DFT results

DFT (r2SCAN) run on titanium substituting for aluminum near the interface of amorphous Al2O3 on amorphous InGaZnO4, 1.3 Å into the amorphous Al2O3 from interface 1 (remark: one site in one model; shallow levels aren't counted) finished: equilibrium charge state over the entire bandgap of amorphous InGaZnO4 = 1 e
HISS run on O vacancy with added Cl near the amorphous HfO2/amorphous InGaZnO4 interface, 0.0 Å into the amorphous HfO2 from interface 1 (remark: one site in one model; shallow levels aren't counted; includes a wider rearrangement of the stack) finished: equilibrium charge state over the entire bandgap of amorphous InGaZnO4 = 1 e